## Nb3N4 in P-3
r2SCAN meta-GGA results
D_calc: 6.99 g/cm^3
decomposition energy ΔE_d (compound minus competing phases): 50 meV atom⁻¹
atomisation energy per atom: 6.66 eV/atom
density of states at the Fermi energy: 0.28 per eV per atom

## Mg2Cr2S5 in Pmc21
r2SCAN+rVV10 results
ΔH_f: -1.33 eV/atom

## K8Os3Nb5O24 in Pm-3m
HSE06 hybrid DFT results
calculated energy band gap: 0.48 eV

## TlMnO3 in Pnma
r2SCAN meta-GGA results
ΔH_f: -1.42 eV/atom